At the HSE06+SOC level, the Si$_{1-x}$Sn$_{x}$ (x = 0.03125)/Si$_{1-x}$Ge$_{x}$ (x = 0.75) interface, coherently strained to (001)-oriented Si$_{0.25}$Ge$_{0.75}$ shows an electron barrier from the first layer into the second of 0.623 eV, a hole barrier from the first layer into the second of -0.357 eV, a calculated first layer's gap of 0.659 eV and a calculated second layer's gap of 0.925 eV.
At the r2SCAN+rVV10 level, F-43m CdS(110) on P63/m Ba4Ta2O9(10-10) shows a work of separation of 0.656 J/m², a shortest distance across of 2.16 Å and an interface dipole of 1.90 eV.
At the r2SCAN+rVV10 with HSE06 band edges level, P63/mmc BN(0001) on F-43m CdTe(111)B, fit 3 shows a valence offset (film less substrate) of -2.43 eV and a conduction offset (film less substrate) of 1.79 eV.
At the r2SCAN+rVV10 with HSE06 band edges level, the tetragonal Cu2ZnGeS4(001)/polar orthorhombic ZrO2(100) interface shows a valence offset (film less substrate) of 3.42 eV and a conduction offset (film less substrate) of -0.422 eV.